{"formula": "PdBa4As2(1 1 -2) surface", "sg": "Cc, no. 9", "xc": "r2SCAN+rVV10", "remark": "may be polar", "surface energy σ [J/m2]": 0.68}